Crystal  Symmetry  Functional  Formation energy per atom [eV atom⁻¹]  experimental value
geikielite (MgTiO₃)  R3̄  r2SCANh  -3.3  formation enthalpy = -1572.6 kJ/mol (298.15 K, solution calorimetry)
RbHf₂TaN₄  P6₃mc  r2SCAN  -1.4  -
VAlB₃  P3̄m1  r2SCAN  -0.4  -
Sr₄MgSiTe₂Se  P4/nmm  r2SCAN+rVV10  -1.6  -